Calculated properties

Calculations on the point defect Bi_Si in beta-Si3N4 (charge -2, spin 1/2, about Cs symmetry, nucleus: Bi with 4 N at 2.17 to 2.55 Å, part of the defect and with the most spin) with DD-PBE0 on HSE06 geometries (remark: the isotropic part lacks core polarization) yield an isotropic ²⁰⁹Bi hyperfine coupling a of -1504 MHz and an axial ²⁰⁹Bi hyperfine coupling b (A∥ = a + 2b) of 681 MHz. With r²SCAN ΔSCF, we obtain for the (F_O–Ba_Hf) defect complex in monoclinic HfO2 (charge -1, on the O site with 3 Hf at 2.04 to 2.14 Å, atom: F with 2 Hf at 2.05 to 2.19 Å, 2 O at 2.39 to 2.56 Å and 1 Ba at 2.42 Å, part of the defect) (remark: such values missed their lab check, which had only other elements) a core-level F 1s binding-energy shift (relative to F on O's site at charge +1) of -0.78 eV, an initial-state part of the F 1s shift (relative to F on O's site at charge +1) of -0.83 eV and a final-state (screening) part of the F 1s shift (relative to F on O's site at charge +1) of 0.05 eV. Calculations on oxygen atom transfer between IrH(CO)3 and N2O to give IrH(O)(CO)3 and N2 in the gas phase with PBE0-D3(BJ) on a saddle from the learned potential OrbMol-v2 (remark: not checked against measurements; DFT didn't confirm this saddle) yield a transition-state electronic energy relative to the separated reactants (singlet path) of 207.9 kJ/mol. Calculations on an ordered monolayer of the thiol C6H6S (R-SH → RS* + H*, R = phenyl, H* on a surface anion) on bare GaN(10-10) (2.43 molecules per nm², 2 per cell) with optB88-vdW on rev-vdW-DF2 geometries (remark: this kind of calculation missed its lab check; such changes were mostly too negative) yield a change in work function on coating (the step in the vacuum level, with no band bending) of -0.67 eV. Calculations on a surface Ti atom (bonded to 5 O, and to C of the adsorbate; 0.9 Å below the adsorbate-free surface's top heavy atom) beside the adsorbed product of the step InMe3 → InMe2* + Me* on clean rutile TiO2(110) (coverage 0.87 per nm²) with r²SCAN ΔSCF on r²SCAN+rVV10 geometries (remark: its lab check passed, but had no case like this; the product may have lower forms; less sure, as electrons probably drifted into a level that the hole pulls down; less sure for a transition metal in a compound) yield a core-level Ti 2p3/2 binding-energy shift (relative to the substrate's own line) of -0.32 eV and a final-state (screening) part of the Ti 2p3/2 shift (relative to the substrate's own line) of 0.16 eV. With HSE06, we obtain for the complex formed by Si-site vanadium and C on the Si site in 4H-SiC (4H polytype, charge -1, spin 1, on the quasi-cubic site of Si and the quasi-cubic site of Si, about C1 symmetry, nucleus: V with 4 C at 2.01 to 2.05 Å, part of the defect and with the most spin) (remark: transition-metal guests' couplings missed their lab check; the orbital term is left out, and may be large) a principal ⁵¹V hyperfine value (smallest in size) of -51.5 MHz, a principal ⁵¹V hyperfine value (middle in size) of -69.5 MHz, a principal ⁵¹V hyperfine value (largest in size) of -78.8 MHz and a core-polarization part of the isotropic ⁵¹V hyperfine coupling of -231 MHz. Calculations on a single Ga adatom on monolayer 1T-PtS2 with r²SCAN+rVV10 (remark: may depend on the cell and k-mesh) yield a distance to the nearest S atom (at the easiest hop's saddle) of 2.63 Å, a height above the clean surface's outermost atom (at the easiest hop's saddle) of 2.03 Å, a Bader charge (at the easiest hop's saddle) of 0.61 e and a magnitude of its Hirshfeld spin moment (at the easiest hop's saddle) of 0.07 μB. Calculations on migration of the Ar interstitial in cubic OsAl (Pm-3m, no. 221) with PBEsol on rescaled r²SCAN geometries (remark: not checked against measurements; the small cell strains the interstitial, raising its energy; the small cell strains the saddle, raising its energy) yield a migration barrier for diffusion in three dimensions (without zero-point energy) of 0.35 eV and a migration barrier for diffusion in three dimensions (with zero-point energy from r2SCAN) of 0.34 eV. With binary-encounter-Bethe (BEB) theory on G0W0 levels//ωB97X-D3(BJ), we obtain for gaseous AlCpMe2 (name: (cyclopentadienyl)dimethylaluminium) (remark: not checked against measurements) a total electron-impact ionization cross section at 70 eV of 21.9 Å², a total electron-impact ionization cross section at 100 eV of 21.0 Å², a total electron-impact ionization cross section at 200 eV of 16.2 Å², a total electron-impact ionization cross section at 500 eV of 9.31 Å² and a total electron-impact ionization cross section at 1000 eV of 5.59 Å². With r²SCAN, we obtain for an O atom (bonded to 2 In and 1 Ga; to 3 In and 1 Ga without the defect; 2.69 Å from the defect) at an O vacancy (charge 0; the missing O was bonded to 2 In and 1 Ga; nearest metals In at 1.6 Å, Ga at 1.7 Å, In at 2.4 Å, Zn at 3.3 Å and In at 3.6 Å) in amorphous indium gallium zinc oxide with an atomic ratio of In:Ga:Zn = 5:1:6 (remark: such values missed their lab check; a learned potential made the glass; it may ionize in a larger cell) a quadrupole coupling C_Q of ¹⁷O of -5.06 MHz and a field-gradient asymmetry η of 0.54. Calculations on polar orthorhombic (Pca21) HfO2 with Sc on 12.5% of the cation sites and W on 6.25% of the cation sites (stress-free, one quasi-random Hf26Sc4W2O64 cell, uniform polarization reversal with the polar and spacer layers swapping roles) with r²SCAN (remark: the same calculation in r2SCAN+rVV10 missed its lab check; another path to the same state is lower; real films switch at far lower fields) yield an intrinsic coercive field from the path's steepest slope (forward) of 14.3 MV/cm and an intrinsic coercive field from the path's steepest slope (backward) of 22.2 MV/cm. Calculations on B substituting for Si at the coincidence interface of tetragonal MoSi2(110) with O-terminated α-quartz SiO2(0001) (one solute atom per 1.59 nm², matched at 9:7 surface cells, rotated by 19°, SiO2 strained by 4.4% and 4%) with r²SCAN (remark: not checked against measurements; an idealized interface, with no sites tried inside the SiO2; the partner has distorted; the solute relaxes over 1 Å off that site) yield a segregation energy from a substitutional site in bulk MoSi2 (negative if bound) (most stable site) of -1.24 eV.